Simulation summary

At the HSEsol level, a (110)-cut slab of ordered CoGa₀.₅Al₀.₅ (thickness ~8 Å, In replacing the outermost Al atoms) shows an electron work function of 4.71 eV.
At the DFT-PBEsol level, a freestanding sheet of NbPtSeSTe₂ (remark: doubtful) shows an electron work function of 4.46 eV.
At the DFT (r2SCAN) level, the (010) surface of Mn2Fe3Al3 (Immm) (3.9 Å film) (remark: doubtful) shows an electron work function of 4.72 eV.
At the DFT (LDA) level, the CaCuIn₂ (010) surface (Cmcm, #63) (10.6 Å thick film) shows an electron work function of 2.76 eV.